First-principles data

Q: What does PBEsol on HSE06 geometries give for Hf on Si's site in beta-Si3N4 (P63/m) (charge -1, spin 1/2, about Cs symmetry, nucleus: Si with 4 N at 1.68 to 1.78 Å, 2.9 Å from the atom with the most spin, mean of 2 alike) (remark: the isotropic part lacks core polarization)?
A: The isotropic ²⁹Si hyperfine coupling a is -4.67 MHz and the axial ²⁹Si hyperfine coupling b (A∥ = a + 2b) is -6.87 MHz.

Q: What does r2SCAN+rVV10 give for Ir(111) with 1/4 ML of substitutional Au in the topmost layer (remark: the added element's arrangement is assumed)?
A: The work function is 5.5 eV.

Q: What does r2SCAN+rVV10 give for Hf0.5Zr0.5O2, tetragonal, S.G. P42/nmc, 6.25% of cation sites occupied by Si (Hf15Zr15Si2O64 SQS supercell, one configuration, matched to the polar phase's (001) plane at -3% biaxial strain, own lowest-energy orientation) (remark: not checked against measurements; the tetragonal cell is distorted, and is tetragonal only on average)?
A: The theoretical band gap (counting any defect levels) is 4.6 eV.

Task: estimate the TASK on r2SCAN geometries result for SiGe (F-43m) with B replacing 3.12% of the Si atoms (7.3×10²⁰ cm⁻³) (ordered-alloy model without spin-orbit coupling, periodic arrangement of neutral dopant atoms, undoped bulk r2SCAN cell dimensions) (remark: not checked against measurements).
Answer: Fermi level below the valence band edge 0.328 eV and Fermi level below the conduction band edge 1.415 eV

Q: What does ωB97M-V//ωB97X-D3(BJ) give for the gas-phase dissociative ionization e⁻ + CMe4 → CH2tBu + H⁺ + 2 e⁻ (parent molecule: neopentane)?
A: The thermochemical threshold energy at 0 K is 17.80 eV.

Q: What does optB88-vdW//r2SCAN+rVV10 give for the reaction HfCp(NMe2)3 → C11H22HfN3* + H* (by C-H scission; HfCp(NMe2)3 = (cyclopentadienyl)tris(dimethylamido)hafnium) at a full inhibitor layer of benzaldehyde (bound by benzaldehyde → C7H5O* + ½ H2; 2.0 per nm²), less one molecule per cell, on clean W(110) (1.48 nm² of surface per supercell) (remark: not checked against measurements; an unconfirmed saddle)?
A: The transition-state energy (relative to the separated reactants) is -1.53 eV, the activation barrier (from the adsorbed state) is 0.43 eV and the shift of the transition-state energy by the inhibitor (inhibited less uninhibited surface, each at its best site) is 0.99 eV.

Q: What does PBEsol ΔSCF on r2SCAN+rVV10 geometries give for a Cl atom (in Cl3Si; bonded to Si) of the adsorbed product of the step O-H* + SiCl4 → O-SiCl3* + HCl on ZrO2(-111) (monoclinic, hydroxylated, bridging OH at 4.5 nm⁻²) (0.75 nm⁻² coverage) (remark: its lab check passed, but had no case like this; the product may have lower forms)?
A: The core-level Cl 2p3/2 binding energy (from the vacuum level of the adsorbate-free surface, calibrated to one measured line) is 205.00 eV.

Task: estimate the ωB97X-D3(BJ) result for the gas-phase protolysis CoCp(CO)2 + HCl → CoCl(CO)2 + CpH.
Answer: Co-Cl distance (new bond in the first product) 2.14 Å, Co-Cl Mayer bond order (new bond in the first product) 0.91, Hirshfeld charge on the Co in the first product 0.17 e, H-C distance (new bond in the second product) 1.11 Å and H-C Mayer bond order (new bond in the second product) 0.92